Relaxed structures from a DFT study of these cases:
- cleavage on the (100) plane of Ti2N (P42/mnm); anti-rutile-type structure
- the (100) surface of Ti2N (P42/mnm); anti-rutile-type structure

They can include metastable forms, forms that only their symmetry keeps from distorting, and reference structures, such as a clean host or a free molecule. Many lattices were held, and may come from another functional. Learned potentials proposed many of the starting structures, and made any amorphous part.

A slab (8 N and 16 Ti atoms), relaxed in r2SCAN with the first 6 atoms held:
24
Lattice="3.0223 0 0 0 4.9346 0 0 0 31.8" pbc="T T F"
Ti 0 1.465 13.652
N 1.511 2.467 14.654
Ti 0 3.469 15.656
Ti 1.511 1.002 16.119
N 0 0 17.121
Ti 1.511 3.933 18.123
Ti 1.511 1.098 6.5
N 0 4.921 7.079
Ti 1.511 3.818 8.07
Ti 0 1.331 8.809
N 1.511 2.471 9.68
Ti 0 3.542 10.615
Ti 1.511 1.071 11.228
N 0 0.009 12.177
Ti 1.511 3.915 13.14
Ti 0 1.447 18.635
N 1.511 2.476 19.598
Ti 0 3.538 20.547
Ti 1.511 1.075 21.16
N 0 0.004 22.095
Ti 1.511 3.799 22.966
Ti 0 1.351 23.705
N 1.511 2.454 24.696
Ti 0 3.565 25.275

A slab (8 N and 16 Ti atoms), relaxed in r2SCAN with the first 6 atoms held:
24
Lattice="3.0223 0 0 0 4.9346 0 0 0 31.2" pbc="T T F"
N 1.511 2.467 13.652
Ti 0 3.469 14.654
Ti 1.511 1.002 15.117
N 0 0 16.119
Ti 1.511 3.933 17.121
Ti 0 1.465 17.585
N 0 4.903 6.571
Ti 1.511 3.972 7.169
Ti 0 1.429 7.799
N 1.511 2.491 8.663
Ti 0 3.491 9.73
Ti 1.511 1.03 10.191
N 0 0.007 11.185
Ti 1.511 3.927 12.187
Ti 0 1.46 12.657
N 1.511 2.469 18.58
Ti 0 3.505 19.548
Ti 1.511 1.042 20.101
N 0 4.933 21.049
Ti 1.511 3.838 21.987
Ti 0 1.373 22.612
N 1.511 2.474 23.567
Ti 0 3.589 24.401
Ti 1.511 1.154 25.095

A slab (8 N and 16 Ti atoms, net moment 2.6 μB), relaxed in r2SCAN with the first 6 atoms held:
24
Lattice="3.0223 0 0 0 4.9346 0 0 0 31.2" pbc="T T F"
N 1.511 2.467 13.652
Ti 0 3.469 14.654
Ti 1.511 1.002 15.117
N 0 0 16.119
Ti 1.511 3.933 17.121
Ti 0 1.465 17.585
N 0 4.904 6.573
Ti 1.511 3.972 7.17
Ti 0 1.428 7.802
N 1.511 2.492 8.664
Ti 0 3.492 9.73
Ti 1.511 1.033 10.194
N 0 0.007 11.186
Ti 1.511 3.926 12.186
Ti 0 1.459 12.659
N 1.511 2.469 18.581
Ti 0 3.501 19.551
Ti 1.511 1.039 20.097
N 0 4.931 21.046
Ti 1.511 3.855 22.002
Ti 0 1.38 22.605
N 1.511 2.477 23.56
Ti 0 3.576 24.417
Ti 1.511 1.063 25.001

A slab (8 N and 16 Ti atoms, net moment 3.6 μB), relaxed in r2SCAN with the first 6 atoms held:
24
Lattice="3.0223 0 0 0 4.9346 0 0 0 31.2" pbc="T T F"
N 1.511 2.467 13.652
Ti 0 3.469 14.654
Ti 1.511 1.002 15.117
N 0 0 16.119
Ti 1.511 3.933 17.121
Ti 0 1.465 17.585
N 0 4.896 6.56
Ti 1.511 3.954 7.145
Ti 0 1.431 7.784
N 1.511 2.488 8.663
Ti 0 3.478 9.733
Ti 1.511 1.033 10.198
N 0 0.001 11.185
Ti 1.511 3.924 12.182
Ti 0 1.458 12.656
N 1.511 2.469 18.581
Ti 0 3.499 19.554
Ti 1.511 1.038 20.096
N 0 4.931 21.046
Ti 1.511 3.858 22.005
Ti 0 1.382 22.602
N 1.511 2.478 23.559
Ti 0 3.572 24.42
Ti 1.511 1.06 24.996

A slab (8 N and 16 Ti atoms, net moment 2.1 μB), relaxed in r2SCAN with the first 6 atoms held:
24
Lattice="3.0223 0 0 0 4.9346 0 0 0 31.8" pbc="T T F"
Ti 0 1.465 13.652
N 1.511 2.467 14.654
Ti 0 3.469 15.656
Ti 1.511 1.002 16.119
N 0 0 17.121
Ti 1.511 3.933 18.123
Ti 1.513 1.127 6.445
N 0.001 0.007 7.088
Ti 1.511 3.826 8.05
Ti 0.001 1.353 8.804
N 1.512 2.476 9.682
Ti 0.001 3.541 10.609
Ti 1.512 1.073 11.23
N 0 0.008 12.173
Ti 1.512 3.915 13.141
Ti 0.002 1.447 18.633
N 1.513 2.473 19.602
Ti 0.003 3.536 20.544
Ti 1.516 1.068 21.165
N 0.005 0.004 22.092
Ti 1.517 3.814 22.97
Ti 0.006 1.352 23.725
N 1.517 2.466 24.685
Ti 0.007 3.587 25.33

A slab (16 N and 32 Ti atoms, net moment 4.1 μB), relaxed in r2SCAN with the first 12 atoms held:
48
Lattice="3.0223 0 0 0 9.8692 0 0 0 31.8" pbc="T T F"
Ti 0 1.465 13.652
Ti 0 6.4 13.652
N 1.511 2.467 14.654
N 1.511 7.402 14.654
Ti 0 3.469 15.656
Ti 0 8.404 15.656
Ti 1.511 1.002 16.119
Ti 1.511 5.937 16.119
N 0 0 17.121
N 0 4.935 17.121
Ti 1.511 3.933 18.123
Ti 1.511 8.867 18.123
Ti 1.511 1.122 6.447
Ti 1.511 6.056 6.447
N 0 0.001 7.09
N 0 4.936 7.09
Ti 1.511 3.82 8.051
Ti 1.511 8.755 8.051
Ti 0 1.347 8.806
Ti 0 6.282 8.806
N 1.511 2.472 9.684
N 1.511 7.407 9.684
Ti 0 3.537 10.61
Ti 0 8.472 10.61
Ti 1.511 1.07 11.231
Ti 1.511 6.004 11.231
N 0 0.006 12.174
N 0 4.941 12.174
Ti 1.511 3.915 13.142
Ti 1.511 8.849 13.142
Ti 0 1.448 18.633
Ti 0 6.382 18.633
N 1.511 2.474 19.601
N 1.511 7.408 19.601
Ti 0 3.537 20.544
Ti 0 8.472 20.544
Ti 1.511 1.07 21.165
Ti 1.511 6.005 21.165
N 0 0.005 22.091
N 0 4.939 22.091
Ti 1.511 3.815 22.969
Ti 1.511 8.749 22.969
Ti 0 1.353 23.724
Ti 0 6.287 23.724
N 1.511 2.469 24.685
N 1.511 7.403 24.685
Ti 0 3.589 25.329
Ti 0 8.523 25.329

A slab (16 N and 32 Ti atoms), relaxed in r2SCAN with the first 14 atoms held:
48
Lattice="3.0223 0 0 0 9.8692 0 0 0 32.2" pbc="T T F"
Ti 1.512 1.002 13.652
Ti 1.512 5.937 13.652
N 0.001 0 14.654
N 0.001 4.935 14.654
Ti 1.512 3.933 15.656
Ti 1.512 8.867 15.656
Ti 0.001 1.465 16.119
Ti 0.001 6.4 16.119
N 1.512 2.467 17.121
N 1.512 7.402 17.121
Ti 0.001 3.469 18.123
Ti 0.001 8.404 18.123
Ti 1.512 1.002 18.587
Ti 1.512 5.937 18.587
Ti 0.001 1.417 6.429
N 1.512 2.55 6.988
Ti 0.001 3.572 8.058
Ti 0.001 8.739 8.053
Ti 1.512 1.233 8.74
Ti 1.512 6.129 8.893
N 0.001 7.461 9.541
N 0.001 4.86 9.624
N 0.001 0.128 9.672
Ti 1.512 8.699 10.496
Ti 1.512 3.86 10.612
Ti 0.001 1.388 11.22
Ti 0.001 6.296 11.234
N 1.512 2.454 12.172
N 1.512 7.396 12.164
Ti 0.001 3.477 13.145
Ti 0.001 8.431 13.127
N 0.001 0.013 19.583
N 0.001 4.92 19.585
Ti 1.512 8.826 20.525
Ti 1.512 3.878 20.559
Ti 0.001 6.361 21.077
Ti 0.001 1.403 21.161
N 1.512 7.42 22.02
N 1.512 2.436 22.105
Ti 0.001 3.559 22.99
Ti 0.001 8.513 22.956
Ti 1.512 6.058 23.585
Ti 1.512 1.067 23.739
N 0.001 4.97 24.514
N 0.001 9.812 24.678
Ti 1.512 8.639 25.33
Ti 1.512 3.987 25.405
Ti 0.001 6.267 26.09

A slab (16 N and 32 Ti atoms, net moment 4.4 μB), relaxed in r2SCAN with the first 14 atoms held:
48
Lattice="3.0223 0 0 0 9.8692 0 0 0 32.2" pbc="T T F"
Ti 1.512 1.002 13.652
Ti 1.512 5.937 13.652
N 0.001 0 14.654
N 0.001 4.935 14.654
Ti 1.512 3.933 15.656
Ti 1.512 8.867 15.656
Ti 0.001 1.465 16.119
Ti 0.001 6.4 16.119
N 1.512 2.467 17.121
N 1.512 7.402 17.121
Ti 0.001 3.469 18.123
Ti 0.001 8.404 18.123
Ti 1.512 1.002 18.587
Ti 1.512 5.937 18.587
Ti 0.001 1.396 6.366
N 1.512 2.536 7.021
Ti 0.001 8.769 8.036
Ti 0.001 3.557 8.052
Ti 1.512 1.219 8.75
Ti 1.512 6.107 8.889
N 0.001 7.454 9.516
N 0.001 4.852 9.633
N 0.001 0.124 9.681
Ti 1.512 8.695 10.479
Ti 1.512 3.85 10.61
Ti 0.001 1.388 11.229
Ti 0.001 6.297 11.231
N 1.512 2.454 12.176
N 1.512 7.394 12.154
Ti 0.001 3.476 13.149
Ti 0.001 8.432 13.121
N 0.001 0.011 19.586
N 0.001 4.921 19.586
Ti 1.512 8.833 20.535
Ti 1.512 3.886 20.559
Ti 0.001 6.369 21.071
Ti 0.001 1.409 21.155
N 1.512 7.423 22.03
N 1.512 2.44 22.094
Ti 0.001 3.553 22.992
Ti 0.001 8.491 22.985
Ti 1.512 6.038 23.565
Ti 1.512 1.068 23.727
N 0.001 4.956 24.509
N 0.001 9.844 24.666
Ti 1.512 3.975 25.43
Ti 1.512 8.683 25.37
Ti 0.001 6.339 25.99
